{"formula": "ordered LaAu2Ga0.5Al1.5", "sg": "No. 115", "xc": "r2SCAN", "EFG tensor eigenvalue V_zz for La [×10²¹ V/m²]": 5.83, "asymmetry parameter η of the La EFG tensor": 0.24, "absolute value of eQV_zz/h at the lanthanum nucleus [MHz]": 29.0, "highest NQR transition frequency for La [MHz]": 6.18, "EFG tensor eigenvalue V_zz for Ga [×10²¹ V/m²]": -2.49, "asymmetry parameter η of the Ga EFG tensor": 0.00}
{"formula": "ZrAgZn", "sg": "P63/mmc", "xc": "r2SCAN", "bare Drude plasma energy [eV]": 4.66, "smallest principal Drude plasma energy ħω_p [eV]": 2.64, "lowest plasmon frequency [eV]": 13.90, "quasi-static Q_LSPR (−ε_1/ε_2) at 633 nm": 0.40, "total solar absorptance of an opaque surface [%]": 37, "T_vis of a 10 nm film [%]": 18}
{"formula": "CsK2InAs2", "sg": "No. 72", "xc": "r2SCAN+rVV10", "energy above the convex hull [meV atom⁻¹]": 51, "cohesive energy E_c [eV/atom]": 2.48, "mass density [g/cm³]": 3.65}
{"formula": "NaNiP3O9", "sg": "R3", "xc": "r2SCAN+U", "mean Na Bader volume [Å3]": 10.3, "mean Ni Bader volume [Å3]": 8.7, "mean P Bader volume [Å3]": 2.9, "mean O Bader volume [Å3]": 16.5}
{"formula": "Ti3PdO", "sg": "No. 221", "xc": "r2SCAN", "real permittivity ε′ at 633 nm": 0.54, "imaginary relative permittivity (2nk) at 633 nm": 19}
{"formula": "La2Pd5Au12", "sg": "No. 166", "xc": "r2SCAN", "resistivity × MFP, worst axis [×10⁻¹⁶ Ω m²]": 20.9}
{"formula": "CuAu4Zn2Ge", "sg": "No. 166", "xc": "r2SCAN", "CIELAB lightness L*": 88, "CIELAB red-green coordinate a*": 0.00, "CIELAB yellow-blue coordinate b*": 3, "C* value in CIELAB color space": 4}
{"formula": "Ni2IrTe6", "sg": "No. 12", "xc": "r2SCAN+rVV10", "electronic density of states N(E_F) with SO coupling [per eV per atom]": 0.35}
{"formula": "CuInO3", "sg": "No. 160", "xc": "r2SCAN", "O 2p electron count per atom (filled states)": 4.9, "occupied O 2p band centre relative to E_F [eV]": -3.83}
{"formula": "Rb3ScSb2", "sg": "No. 72", "xc": "r2SCAN+rVV10", "energy above the convex hull [meV atom⁻¹]": 0.0, "cohesive energy E_c [eV/atom]": 2.81, "mass density [g/cm³]": 3.53, "SOC-corrected formation energy [eV/atom]": -0.756}
{"formula": "6H-CdI2", "sg": "No. 164", "xc": "r2SCAN shifted to the HSE06 gap + SOC", "optical absorption edge at 1 μm⁻¹ (direct transitions only) [eV]": 3.36, "calculated absorption onset energy minus bandgap [eV]": 0.52, "optical absorption edge at 10 μm⁻¹ (direct transitions only) [eV]": 3.92, "direct absorption coefficient at 589 nm [per μm]": 0.00, "maximum theoretical PV efficiency for a 0.5-micrometer-thick absorber (direct absorption only) [%]": 2.0}
{"formula": "Ag6Au3In2", "sg": "No. 12", "xc": "r2SCAN", "EFG tensor eigenvalue V_zz for In [×10²¹ V/m²]": 1.27, "asymmetry parameter η of the In EFG tensor": 0.47, "absolute value of eQV_zz/h at the indium nucleus [MHz]": 23.8, "highest NQR transition frequency for In [MHz]": 3.89}
{"formula": "ScMgRh", "sg": "No. 62", "xc": "r2SCAN", "real permittivity ε′ at 633 nm": -4.7, "imaginary relative permittivity (2nk) at 633 nm": 21}
{"formula": "scheelite-type ZrSiO4", "xc": "r2SCAN", "conduction-band density-of-states effective mass [m₀]": 19, "effective density of states for electrons at T = 300 K [cm⁻³]": 2e+21, "energy separation to the next conduction band [eV]": 0.00, "hole effective mass [m₀]": 2.2, "density-of-states mass m_d* for holes [m₀]": 5.6, "valence band effective density of states N_v at 300 K [cm⁻³]": 3.3e+20}
{"formula": "Ba6AgZn5", "sg": "No. 65", "xc": "r2SCAN", "resistivity × MFP, worst axis [×10⁻¹⁶ Ω m²]": 20.6}
{"formula": "La4Zr3O12", "sg": "No. 1", "xc": "r2SCAN shifted to the HSE06 gap", "long-wavelength index of refraction": 2.03, "ε_inf": 4.14, "index of refraction at 589 nm": 2.07, "birefringence in the long-wavelength limit": 0.040, "Δn at 589 nm": 0.044, "V-number": 39}